Formula; Symmetry; Theory; Remark; E_f [eV/atom]
KAuC2; P4_2/mmc; TPSS; -; 0.14
ordered Hf0.5Zr0.5AgCuAl; P-4m2; PBEsol; -; -0.23
Ga5N4; R-3m; HSE06+D3(BJ); -; -0.13
Sc3Pt2Al; Immm; HSE06; -; -1.15
CoZn3; I4/mmm; PET-OMat-S (machine-learned potential); -; -0.04
NaAlS2; R3m; AM05; -; -1.26
LiBa4AgC2O10; I-42m; HSE06; -; -2.10
CaYZn2Ge2; P-3m1; PBEsol; -; -0.62
ScInSb2Se6; R3m; optB88-vdW; doubtful: it includes the strain energy of another functional's geometry; -0.67
Ti2PtCuIn2; P-6m2; HSE06; -; -0.40
Ta3Mo2WB6; C2; r2SCAN; -; -0.69
SrCaPd2O6; Amm2; mBEEF; -; -1.72
HfRuNiSi2; I-4m2; GAM; -; -0.90
Mg3La3Sc3CdIn2; Imm2; r2SCAN+SOC; doubtful: it includes the strain energy of another functional's geometry; -0.31
CaGa2Se2Te2; Cccm; rev-vdW-DF2; -; -0.86
MgZnIn; P-62m; HSE06; -; -0.06
K2LiIrH6; P-3m1; MACE-MPA-0 (machine-learned potential); -; -0.49
Zn2SnGeP4; I-4; SCAN; doubtful: it includes the strain energy of another functional's geometry; -0.23
ScInTeS5; P1; HSE06; -; -0.75
VMoSe2Te2; P-6m2; r2SCAN+rVV10; -; -0.53
MgYGaGe2; P3m1; LDA; -; -0.47
TiGeAs; I4mm; PBEsol; -; -0.56
LuZrZnCd; I4/mmm; PET-MAD-S 1.6 (machine-learned potential); -; -0.21
K3BAsP; Cc; r2SCAN; -; -0.53
Cs2VF4; I4/mmm; r2SCAN; -; -3.04
ordered Rb0.5K1.5O; P-4m2; LDA; -; -1.43
ordered Mg0.5Hg0.5Te; C2/m; SG4; -; -0.36
ordered Ba0.5Sr0.5Ta2O6; P2/m; optB88-vdW; doubtful: it includes the strain energy of another functional's geometry; -3.32
KSc2F7; Cmmm; r2SCAN; -; -4.07
Pt6AuMn; Fm-3m; WC; "not the ground state; doubtful: it includes the strain energy of another functional's geometry"; -0.08
RbKZn2P2; P-3m1; PBEsol; -; -0.43
Ca3Ga2P4; C2/c; r2SCAN; -; -1.05